DFT results

| compound | symmetry | case | functional | remark | result |
|---|---|---|---|---|---|
| CdHgS₂ | P3m1, trigonal | - | PBE+D3(BJ) | - | heat of formation -0.5 eV atom⁻¹ |
| TeSe₂ | P4₃2₁2, tetragonal | neutral point defect Se(Te), supercell of 24 atoms, under selenium-rich conditions | DFT-PBE | - | E_f 0.6 eV |
| WSSe | - | neutral point defect Va(W) in a sheet, 36-atom simulation cell | DFT (r2SCAN) | doubtful | ionization potential (IP) 5.2 eV |
| BiSbBr₆ | C2, monoclinic | - | DFT (LDA) | - | heat of formation -1.1 eV atom⁻¹ |
| Mo₄Se₃Te₅ | Pm, monoclinic | point defect Ta(Mo) (site 3 of 4), 1-in-8 replacement | DFT (r2SCAN) | - | density of electronic states g(E) within roughly 0.4 eV on either side of the Fermi level 0.356 states/eV per atom |
| WMo₃S₃Se₅ | P3m1, trigonal | neutral point defect Va(S) (site 3 of 3), 36-atom simulation cell | DFT (r2SCAN) | - | computed energy gap between occupied and unoccupied states 0.089 eV |
| TaNb₂N₃ | P6̄m2, hexagonal | neutral point defect Va(N) (next to 6 Nb), biaxially strained by +1.5% in the (0001) plane, supercell of 24 atoms, pure-element chemical potentials | DFT-PBEsol | - | E_f 4.9 eV |
| Ta₂W₃Ge₂Si₈ | Fmm2, orthorhombic | point defect Ga(Ge), 25% Ga substitution | DFT (r2SCAN) | - | density of electronic states g(E) within roughly 0.4 eV on either side of the Fermi level 0.243 states/eV per atom |
| SiGe₅N₈ | Cc, monoclinic | neutral point defect Va(Ge) (site 5 of 5), 28 atoms per supercell, pure elements as reference | PBE+D3(BJ) | doubtful: it includes the strain energy of another functional's geometry | E_f 8.7 eV |
| Ti3Sn | Cmcm | (001) surface, 4.7 Å film | r²SCAN+rVV10 | doubtful: it includes the strain energy of another functional's geometry | surface formation energy 1.9 J m-2 |
| Pb₅S₄Se | C2/m, monoclinic | (100) surface, 18.5-Å-thick slab | DFT (LDA) | - | computed E_gap 0.5 eV |
| CSi₇ | R3, rhombohedral | point defect Sb(Si) (site 2 of 3), 1-in-28 replacement | DFT-PBEsol | - | substitution energy E_sub 1.7 eV |